Simulation summary

formula; symmetry; case; theory; result
HfZrN; Cmmm; -; optB86b-vdW; density of states within about 0.2 eV of the Fermi energy 0.466 states/eV per atom
TlYS2; R-3m; cell parameters taken from TlBiS2; DFT (r2SCAN); min. optical phonon freq. at Γ (imag. as negative) 43.15 cm^-1
LuCr4Ge2; P4_2/mnm; -; DFT (PBE); V/N 15.0 Å3/atom
Cd3S2Se; P3m1; -; DFT (PBE); bulk elastic modulus 50 GPa